Simulation summary

tetragonal Na2Mg2PAs (P4mm, #99) by LAK (remark: doubtful: the cell isn't fully relaxed) -> V/N 22 Å³/atom
LuYTl2Te3S (Pm) by r²SCAN -> V/N 32 Å³/atom